Simulation summary

Within DFT-HSE06, tetragonal RhGaMgO4 (space group P4122) is found to have a calculated E_g of 3.14 eV.

Within r2SCAN+rVV10, triclinic CH6Cl3PZn (space group P1) is found to have a calculated E_g of 4.81 eV.

Within DFT-r2SCAN, Pd8Ge2Se (space group C2/m) is found to have an unscreened Drude ħω_p of 4.09 eV, a lowest principal unscreened plasma frequency of 3.20 eV, a position of the lowest plasmon resonance of 15.79 eV, a −ε_1/ε_2 at 633 nm of 0.15, a solar absorptivity of the opaque material of 41 % and a luminous transmittance of a 10 nm thick film of 27 %.

tetragonal LiCmSe2 (space group I41/amd) was studied in DFT-r2SCAN, where its largest magnetic moment from the spin density integrated over an atomic sphere equals 6.73 μ_B.

Within DFT-r2SCAN, Sm3Sb5O12 (space group I-43m) is found to have a nearest-neighbour Sb–O distance of 1.96 Å and a nearest-neighbour Sm–O distance of 2.30 Å.

Within DFT-r2SCAN, BaHgIn3 (space group I4mm) is found to have an abs. cross section per particle volume (small sphere in water, 400–700 nm) of 14 μm²/μm³ and an abs. cross section per particle volume (small sphere in water, 700–1350 nm) of 5.2 μm²/μm³.

Within DFT-HSE06, monoclinic VNp2Na3N6 (space group C2/m) is found to have a calculated lowest direct bandgap of 1.45 eV.

orthorhombic PtEr2 (space group Pnma) was studied in DFT-r2SCAN, where its average interband ε₂ between 800 and 2500 nm equals 28.